r²SCAN predicts that AgRhF$_4$ in C2/c has a pressure derivative of the band gap of -46.1 meV/GPa, a calculated band gap volume deformation potential of 1.54 eV, a calculated slope of the minimum direct gap vs. ln(V/V$_0$) of 1.33 eV and a bulk modulus of 33.5 GPa. r2SCAN shifted to the HSE06 gap predicts that YAg$_2$IO$_6$ in R$\bar{3}$ has a direct absorption onset at α = 1 μm⁻¹ of 3.69 eV, a calculated absorption onset relative to the band gap of 0.74 eV, a direct absorption onset at α = 10 μm⁻¹ of 4.50 eV, a coefficient of direct absorption for 589 nm light of 0.00 per μm and a η$_{max}$ of an ideal 0.5 μm thick solar cell (direct transitions only) of 0.6 %.